Computed values

According to RPBE ΔSCF on r2SCAN+rVV10 geometries, a Cl atom (bonded to In, and to Rh of the surface; one of 3 alike) of intact adsorbed InCl3 on clean Rh(111) (adsorbate coverage of 1.01 per nm²) (remark: its lab check passed, but had no case like this; at best metastable, as a reacted form is lower) has a BE(Cl 2p3/2) relative to the Fermi edge with single-line experimental calibration of 197.72 eV.
At the PBEsol ΔSCF on r2SCAN+rVV10 geometries level, a Cl atom (in Cl3MoO; bonded to Mo, and to Pt of the surface; one of 2 alike) of the adsorbed product of the step MoOCl4 → MoOCl3* + Cl* on bare Pt(111) (coverage 0.94 per nm²) (remark: its lab check passed, but had no case like this; the program warned about the relaxation's electronic state; the product may have lower forms) shows a BE(Cl 2p3/2) relative to the Fermi edge with single-line experimental calibration of 198.20 eV.
According to HSE06 ΔSCF on r2SCAN+rVV10 geometries, a Cl atom (in Cl3H2NW; bonded to W; one of 3 alike) of the adsorbed product of the step O-WCl4* + NH3 → O-WCl3(NH2)* + HCl (earlier: WCl5 binds at O-H and loses Cl as HCl) on silanol-terminated SiO<sub>2</sub> (α-cristobalite, (101) face) with 4.9 single ≡Si–OH sites per nm² (adsorbate coverage of 0.61 per nm²) (remark: its lab check passed, but had no case like this; the product may have lower forms) has a Cl 2p3/2 binding energy (referenced to the vacuum level of the adsorbate-free surface, calibrated to one measured line) of 204.41 eV.
At the r2SCAN ΔSCF on r2SCAN+rVV10 geometries level, a Cl atom (bonded to Si; one of 3 alike) of intact adsorbed SiCl4 on bare (10-10)-oriented β-Si<sub>3</sub>N<sub>4</sub> surface (adsorbate coverage of 0.76 per nm²) (remark: its lab check passed, but had no case like this; at best metastable, as a reacted form is lower) shows a Cl 2p3/2 binding energy (referenced to the vacuum level of the adsorbate-free surface, calibrated to one measured line) of 206.76 eV.
At the PBEsol ΔSCF on r2SCAN+rVV10 geometries level, a Cl atom (bonded to 4 Ta of the surface) of reacted WCl5 (split into ClW (on Ta) and 4 × Cl (on Ta)) on clean Ta(110) (adsorbate coverage of 0.81 per nm²) (remark: its lab check passed, but had no case like this; other products may be lower) shows a BE(Cl 2p3/2) relative to the Fermi edge with single-line experimental calibration of 199.93 eV.
According to PBEsol ΔSCF on r2SCAN+rVV10 geometries, a Cl atom (bonded to Hf; accepting an H bond from O; one of 2 alike) of intact adsorbed HfCl4 on hydroxyl-terminated alpha-Al<sub>2</sub>O<sub>3</sub>(1-102) with 4.1 terminal and 4.1 bridging OH groups per square nanometer (adsorbate coverage of 0.82 per nm²) (remark: its lab check passed, but had no case like this; a bond of the surface opens) has a Cl 2p3/2 binding energy (referenced to the vacuum level of the adsorbate-free surface, calibrated to one measured line) of 202.89 eV.
According to PBEsol ΔSCF on r2SCAN+rVV10 geometries, a Cl atom (bonded to Si, and to Hf of the surface; one of 2 alike) of intact adsorbed SiMe2Cl2 on amorphous HfO<sub>2</sub> with a surface OH density of 6.7 nm⁻² (adsorbate coverage of 0.84 per nm²) (remark: its lab check passed, but had no case like this; one small patch, and a learned potential made the glass; at best metastable, as a reacted form is lower; a bond of the surface opens) has a Cl 2p3/2 binding energy (referenced to the vacuum level of the adsorbate-free surface, calibrated to one measured line) of 202.93 eV.
According to HSE06 ΔSCF on r2SCAN+rVV10 geometries, a Cl atom (in Cl3Zr; bonded to Zr; accepting an H bond from O) of the adsorbed product of the step O-H* + ZrCl4 → O-ZrCl3* + HCl on hydroxylated β-Ga2O3(010), with 5.8 terminal OH and 5.8 bridging OH per nm² (coverage 0.73 per nm²) (remark: its lab check passed, but had no case like this; the product may have lower forms) has a Cl 2p3/2 binding energy (referenced to the vacuum level of the adsorbate-free surface, calibrated to one measured line) of 203.92 eV.
According to r2SCAN ΔSCF on r2SCAN+rVV10 geometries, a Cl atom (in BCl2; bonded to B; one of 2 alike) of reacted BCl3 (split into BCl2HO (with OH from the slab, with no bond to the surface) and Cl (on Ge)) on (2×1)-reconstructed Ge(100) surface with one Ge–OH and one Ge–H per dimer, all Ge–OH on the same side of the row (adsorbate coverage of 0.78 per nm²) (remark: its lab check passed, but had no case like this; other products may be lower) has a Cl 2p3/2 binding energy (referenced to the vacuum level of the adsorbate-free surface, calibrated to one measured line) of 204.56 eV.
At the RPBE ΔSCF on r2SCAN+rVV10 geometries level, a Cl atom (bonded to Al, and to Cu of the surface; Cl-Al 2.17 Å, Cl-surface Cu 2.56 Å; one of 2 alike) of intact adsorbed Al2Cl6 on bare Cu(111) (coverage 1.14 per nm²) (remark: its lab check passed, but had no case like this; partly dissociated, with a bond stretched by over 18%; at best metastable, as a reacted form is lower) shows a BE(Cl 2p3/2) relative to the Fermi edge with single-line experimental calibration of 199.22 eV.
At the PBEsol ΔSCF on r2SCAN+rVV10 geometries level, a Cl atom (in Cl3W; bonded to W, and to Si of the surface; one of 2 alike) of reacted WCl5 (split into Cl3W (on Si) and 2 × Cl (on Si)) on Si(100)-p(2×2) (clean, buckled dimers) (adsorbate coverage of 0.85 per nm²) (remark: its lab check passed, but had no case like this; other products may be lower) shows a Cl 2p3/2 binding energy (referenced to the vacuum level of the adsorbate-free surface, calibrated to one measured line) of 204.72 eV.
At the RPBE ΔSCF on r2SCAN+rVV10 geometries level, a Cl atom (in Cl4W; bonded to W, and to Ti of the surface; one of 4 alike) of reacted WCl6 (split into Cl4W (on N and Ti) and 2 × Cl (on Ti)) on bare TiN(100) surface (adsorbate coverage of 0.86 per nm²) (remark: its lab check passed, but had no case like this; other products may be lower) shows a BE(Cl 2p3/2) relative to the Fermi edge with single-line experimental calibration of 199.13 eV.